DFT results

DFT-r2SCAN gives ordered BeGe0.5Si0.5N2 (Pmc2_1) a bulk modulus of 224 GPa.